LDA (VWN) predicts that TaWN2 (tantalum tungsten nitride) (#187) (-3.6% biaxial strain in the (0001) plane, other dimensions held) has an electronic density of states near the Fermi level (within about 0.2 eV) of 0.354 states/eV per atom and a ⟨vF⟩ of 6.407 10⁵ m/s.